Simulation summary

formula; space group; method; result
huntite-type YFe3(BO3)4; R32; r2SCAN+U; "NN B–O separation 1.37 Å; NN Fe–O separation 1.98 Å; NN Y–O separation 2.34 Å"
SrIr; P63/mmc; r2SCAN+rVV10; "plasma energy 3.17 eV; square root of the mean-square Fermi velocity 4.16 ×10⁵ m/s; λ × ρ0 22.0 ×10⁻¹⁶ Ω m²; lowest Drude plasma frequency 0.99 eV; ħω_p (max) 3.82 eV; product of bulk resistivity and mean free path (ρ0λ) along the optimal axis 15.2 ×10⁻¹⁶ Ω m²"
Hf2CrIr; Fm-3m; r2SCAN; volume 16.9 Å³/atom
HfRhAl; Pnma; r2SCAN; "plasma energy 3.60 eV; square root of the mean-square Fermi velocity 4.23 ×10⁵ m/s; λ × ρ0 17.2 ×10⁻¹⁶ Ω m²; lowest Drude plasma frequency 2.80 eV; ħω_p (max) 4.02 eV; product of bulk resistivity and mean free path (ρ0λ) along the optimal axis 14.1 ×10⁻¹⁶ Ω m²"
CaAl2Sn2; P-3m1; HSE06; theoretical bandgap 0.00 eV
Ti6C4Bi; Cmcm; r2SCAN; "plasma energy 2.59 eV; square root of the mean-square Fermi velocity 3.29 ×10⁵ m/s; λ × ρ0 25.5 ×10⁻¹⁶ Ω m²; lowest Drude plasma frequency 2.01 eV; ħω_p (max) 3.30 eV; product of bulk resistivity and mean free path (ρ0λ) along the optimal axis 15.7 ×10⁻¹⁶ Ω m²"
EuZr(AsO4)2; C2/m; HSE06; theoretical min. direct gap 1.58 eV
Gd7Pd3; P6_3mc; r2SCAN; "interband ε2 at 3 eV 8.7; interband ε2 at 5 eV 6.7"
RaLaZnRuO6; Cm; r2SCAN; "hole mass 10° off the bc-plane normal 7.0 m0; b-axis hole mass mh,b 10 m0; valence-band hole effective mass at an angle of 10° to c 12 m0"
Cu4Zn; I4/m; r2SCAN; bulk modulus B0 152 GPa
KLiAg2Cl4; I222; r2SCAN+rVV10; electron effective mass m* 0.47 m0
Sc2TaRh5B2; P4/mbm; r2SCAN; density of states at the Fermi energy 0.31 per eV per atom
Fr3H2Br; P-3m1; r2SCAN+rVV10; "in-plane (ab) electron effective mass 0.44 m0; effective electron mass in the c direction 0.45 m0"
TiZn2Ga; P4/mmm; r2SCAN; "average Bader charge of Ti 1.23 e; average Bader charge of Zn -0.33 e; average Bader charge of Ga -0.58 e"
Ca5MgZn6; Immm; r2SCAN; "interband ε2 at 3 eV 6.0; interband ε2 at 5 eV 4.2"
MgMn4Ta4Nb4O24; P1; r2SCAN+U; "hole mass 16° off the bc-plane normal 4.6 m0; hole effective mass at 16° from the b axis 26 m0"